First-principles data

According to DFT-HSE06, Ga2Cu2STe3 in C2, No. 5 (biaxially strained by +1% in the (001) plane) has a lowest optical phonon at the zone centre (negative if imaginary) of 61.99 cm⁻¹. At the DFT (LDA) level, Cd2PbSeTe2 in Cm, No. 8 shows a volume of 34 Å³ per atom. According to DFT-HSE06, Mo4WTa in Cmmm, No. 65 has a volume of 16 Å³ per atom. According to DFT-PBEsol, Cu2Pt3Ge in Cmmm, No. 65 (remark: without LO-TO splitting) has a highest zone-center phonon frequency of 219 cm⁻¹. At the DFT-PBEsol level, In3HfN4 in Pm-3m, No. 221 shows a volume of 13 Å³ per atom. At the DFT-PBEsol level, Cd3PbTe4 in Cm, No. 8 (remark: doubtful) shows a mean electronic relative permittivity of 11.04 and a long-wavelength refractive index (mean over directions) of 3.322. At the DFT-r2SCAN level, GaInCu2Se4 in I-4, No. 82 shows a volume of 23 Å³ per atom. According to DFT-PBEsol, In2PdAgAu2 in C2, No. 5 (remark: doubtful: the cells may differ in a second way, such as a distortion that only some of them made, so their differences needn't come from the stated change) has a bulk modulus of 124 GPa. At the DFT (LDA) level, Cu7Ir in P4/mmm, No. 123 shows a calculated band gap of 0.0 eV. According to HLE17, Bi2Sb2SeTe5 in C2/m, No. 12 has a hole mass (harmonic mean over directions) of 0.206 m_e. At the LAK level, NiPd3Zn4As4 in P-43m (remark: doubtful: it includes the strain energy of another functional's geometry) shows an energy of mixing from NiZnAs and PdZnAs in the F-43m structure of -12.31 meV/atom. At the PET-OMat-S (machine-learned potential) level, Cd3SeTe2 in P3m1, No. 156 shows a volume of 34 Å³ per atom. According to DFT-r2SCAN, L21 SnRu2Zr has a density of 10.28 g/cm³, a mean distance to the nearest neighbour of 2.786 Å, a lattice constant a of 6.434 Å and a mean distance from the Zr site to its 8 nearest neighbours of 2.786 Å. According to MACE-MPA-0 (machine-learned potential), HfTi2Sb in P4/mmm, No. 123 (remark: without LO-TO splitting) has a highest zone-center phonon frequency of 179 cm⁻¹. According to PET-OMat-S (machine-learned potential), Cd5ZnMgTe7 in Cm, No. 8 has a bulk modulus of 36 GPa. According to DFT-r2SCAN, ZnMgI2 in P6_3/mmc, No. 194 (remark: without LO-TO splitting) has a highest zone-center phonon frequency of 291 cm⁻¹. At the DFT-PBEsol level, MgO in Fm-3m, No. 225 (uniaxially strained by +1.5% along [111]) shows an energy relative to the unstrained cell of 2.140 meV/atom and a uniaxial stress, positive in tension of 4.954 GPa. At the DFT-HSE06 level, AlAuYLi in F-43m, No. 216 shows a calculated band gap of 0.4 eV. According to r2SCAN+D4, AuLa3 in P4/mmm, No. 123 has a density of states within about 0.2 eV of the Fermi level of 1.420 states/eV per atom and a mean Fermi velocity of 2.993 10⁵ m/s. According to DFT (LDA), GaPS2Se2 in C2 has a transverse speed of sound in a polycrystal of 2.147 km/s and an elastic Debye temperature of 250.5 K. At the DFT-r2SCAN level, Ga3InN3As in P3m1, No. 156 (in the InAl3N3As lattice) shows a mean distance to the nearest neighbour of 2.016 Å and a mean distance from the Ga site to its first shell of neighbours of 2.001 Å. According to DFT-PBEsol, Sc2GaN3 in Pmmm has a shear modulus (Hill average) of 143.1 GPa, a Young's modulus (Hill average) of 350.3 GPa, a Poisson's ratio (Hill average) of 0.224, a longitudinal speed of sound in a polycrystal of 8.780 km/s and a transverse speed of sound in a polycrystal of 5.239 km/s. According to DFT-r2SCAN, IrKRb2O6 in Fm-3m, No. 225 (remark: doubtful) has a hole mass (harmonic mean over directions) of 4.165 m_e. At the evGW0@PBEsol level, NbLi3O4 in I4/mmm, No. 139 shows a calculated smallest direct gap of 3.224 eV.